First-principles data

anatase (titania), nitrogen at the oxygen position, total magnetization (μB): 0 for q = +7, 1 for q = +6; r²SCAN (remark: it has rearranged away from the named sites; the same atoms are lower as another defect; one charge is never the lowest (negative U); an unsure charge correction); total mass-weighted distortion ΔQ (+7/+6): 2.50 amu^½ Å; largest single-atom relaxation between charge states +7 and +6: 0.23 Å
ZnTe (zinc telluride), zinc vacancy, total magnetization (μB): 1 for q = -1, 0 for q = -2; DD-r2SCAN; total mass-weighted distortion ΔQ (-1/-2): 3.03 amu^½ Å; largest single-atom relaxation between charge states -1 and -2: 0.13 Å
GaAs (gallium(III) arsenide), vacancy-hydrogen pair (V_As–H_i), overall spin moment 0 μB when the defect charge is +2, 1 μB when it is +1, metastable arrangement when it is +1; HSE06 (remark: one charge is never the lowest (negative U)); total mass-weighted distortion ΔQ (+2/+1): 5.67 amu^½ Å; largest single-atom relaxation between charge states +2 and +1: 0.60 Å
interstitial H near the interface of amorphous HfO2 on amorphous In2O3, 2.1 Å into the amorphous HfO2 from interface 1, bonded to 1 O at charge +1, bonded to 2 Hf + 1 In at charge -1; HSE06 (remark: one site in one model; one charge is only metastable; not converged with the cell's size; its depth differs with its charge; this method missed its lab check; includes rebonding); mass-weighted distortion ΔQ (+1/-1): 21.3 amu^½ Å
near-interface oxygen vacancy in the a-Al2O3/SnO(001) stack, 2.6 Å from interface 2 in a-Al2O3, coordinated by 3 Al; HSE06+D3(BJ) (remark: one site in one model; one charge is only metastable; a lower structure may be missing; this method missed its lab check; includes rebonding); mass-weighted distortion ΔQ (+2/+1): 9.0 amu^½ Å
AlN (aluminium nitride), antimony at the nitrogen position, overall spin moment 0 μB when the defect charge is +4, 1 μB when it is +3, metastable arrangement when it is +3; r²SCAN (remark: one charge is never the lowest (negative U); the spin is unsure; an unsure charge correction; one charge would lose its carrier to a band); total mass-weighted distortion ΔQ (+4/+3): 4.90 amu^½ Å; largest single-atom relaxation between charge states +4 and +3: 0.38 Å
rhombohedral lanthanum aluminum oxide, iron at the aluminum position, total magnetization (μB): 3 for q = +2, 2 for q = +1; DD-r2SCAN (remark: the spin is unsure; a lower electronic state was found); total mass-weighted distortion ΔQ (+2/+1): 1.48 amu^½ Å; largest single-atom relaxation between charge states +2 and +1: 0.06 Å
an O vacancy near the interface of monoclinic ZrO2(001) on amorphous SiO2, 4.6 Å into the amorphous SiO2 from interface 2, at a site bonded to 2 Si; HSE06 (remark: one site in one model; a metastable level; this method missed its lab check; includes rebonding); mass-weighted distortion ΔQ (+1/0): 13.5 amu^½ Å
V_O defect in the interface region of a-La2O3 on a-HfO2, 5.7 Å from interface 1 in a-La2O3, coordinated by 4 La; HSE06 (remark: one site in one model; the glass itself may hold the carrier; the defect moves or rebonds away from this site; not converged with the cell's size; a lower structure may be missing; this method missed its lab check; includes rebonding); mass-weighted distortion ΔQ (+2/-1): 24.7 amu^½ Å
3C-carborundum (space group F-43m), gold at the silicon position, total magnetization (μB): 1 for q = +2, 2 for q = +1; HISS; total mass-weighted distortion ΔQ (+2/+1): 0.80 amu^½ Å; largest single-atom relaxation between charge states +2 and +1: 0.05 Å
GaN (gallium(III) nitride), iron-tin pair (Fe_Ga–Sn_Ga), overall spin moment 5 μB when the defect charge is +1, 4 μB when it is 0, metastable arrangement when it is 0; r²SCAN; total mass-weighted distortion ΔQ (+1/0): 0.93 amu^½ Å; largest single-atom relaxation between charge states +1 and 0: 0.08 Å
Ge (germanium), carbon-phosphorus pair (C_Ge–P_Ge), total magnetization (μB): 0 for q = +1, 1 for q = 0; HISS (remark: the pair isn't bound at some charges); total mass-weighted distortion ΔQ (+1/0): 6.76 amu^½ Å; largest single-atom relaxation between charge states +1 and 0: 0.75 Å
near-interface H interstitial at SiO2 on GaN(1-100), depth of 3.3 Å in amorphous SiO2 from interface 1, 1 O neighbor(s) in charge state +1, 1 Si neighbor(s) in charge state -1; HSE06 (remark: one site in one model; its depth differs with its charge; this method missed its lab check; includes rebonding); mass-weighted distortion ΔQ (+1/-1): 7.6 amu^½ Å
polar orthorhombic hafnium dioxide (space group Pca21), carbon at the oxygen position, O sublattice position coordinated by 3 Hf atoms, mean separation 2.10 Å, total spin magnetization 1 μB (charge state +1), 0 μB (charge state 0), metastable state of the +1 defect; DD-r2SCAN; total mass-weighted distortion ΔQ (+1/0): 3.04 amu^½ Å; largest single-atom relaxation between charge states +1 and 0: 0.14 Å
rutile SnO2 (space group P42/mnm), N on O's site, net spin 2 μB at charge +3 and 1 μB at charge +2; r²SCAN (remark: it has rearranged away from the named sites; one charge is never the lowest (negative U); one charge would lose its carrier to a band); total mass-weighted distortion ΔQ (+3/+2): 3.16 amu^½ Å; largest single-atom relaxation between charge states +3 and +2: 0.30 Å
Si (elemental silicon), indium-platinum pair (In_Si–Pt_Si), total magnetization (μB): 1 for q = 0, 0 for q = -1; HISS; total mass-weighted distortion ΔQ (0/-1): 3.02 amu^½ Å; largest single-atom relaxation between charge states 0 and -1: 0.16 Å
hydrogen interstitial near the heterointerface of an amorphous HfO2 film on amorphous Al2O3, d = 1.1 Å from interface 1 into a-Al2O3, bonding: 1 O (q = +1), 1 Al + 1 Hf (q = -1); HSE06 (remark: one site in one model; its depth differs with its charge; this method missed its lab check; includes rebonding); mass-weighted distortion ΔQ (+1/-1): 8.3 amu^½ Å
beta-gallia, rhenium at the gallium position, 6-fold O-coordinated Ga site, mean distance 2.00 Å, total magnetic moment 1 μB for q = +3 and 2 μB for q = +2; r²SCAN; total mass-weighted distortion ΔQ (+3/+2): 1.96 amu^½ Å; largest single-atom relaxation between charge states +3 and +2: 0.12 Å
arsenic vacancy near the Al2O3/In0.5Ga0.5As(110) interface, d = 9.1 Å from interface 2 on the In0.5Ga0.5As side, lower In0.5Ga0.5As (110) face contacting Al2O3, 2×Ga + 2×In coordination; HSE06 (remark: one site in one model; one charge is only metastable; this method missed its lab check; includes rebonding); mass-weighted distortion ΔQ (+3/+1): 18.8 amu^½ Å
cubic yttrium(III) oxide, tin at the yttrium position, 6-fold O-coordinated Y site, mean distance 2.28 Å, total magnetic moment 1 μB for q = 0 and 0 μB for q = -1; HISS (remark: one charge is never the lowest (negative U)); total mass-weighted distortion ΔQ (0/-1): 2.74 amu^½ Å; largest single-atom relaxation between charge states 0 and -1: 0.29 Å
HfZrO4 (space group Pc), Au on Hf's site, net spin 1 μB at charge -2 and 0 μB at charge -3; HISS (remark: it has rearranged away from the named sites); total mass-weighted distortion ΔQ (-2/-3): 12.15 amu^½ Å; largest single-atom relaxation between charge states -2 and -3: 0.80 Å
α-aluminium oxide, platinum at the aluminum position, total magnetization (μB): 1 for q = -2, 0 for q = -3; HSE06 (remark: one charge is never the lowest (negative U)); total mass-weighted distortion ΔQ (-2/-3): 4.52 amu^½ Å; largest single-atom relaxation between charge states -2 and -3: 0.29 Å
InP (indium(III) phosphide), technetium at the indium position, total magnetization (μB): 1 for q = +1, 0 for q = 0; DD-r2SCAN; total mass-weighted distortion ΔQ (+1/0): 1.34 amu^½ Å; largest single-atom relaxation between charge states +1 and 0: 0.04 Å
substitutional N on an O site near the amorphous HfO2/amorphous InGa3Zn2O8 interface, 5.5 Å from interface 1 in a-HfO2, coordinated by 4 Hf; HSE06 (remark: one site in one model; includes a wider rearrangement of the stack; not converged with the cell's size; this method missed its lab check; includes rebonding); mass-weighted distortion ΔQ (+4/+2): 14.1 amu^½ Å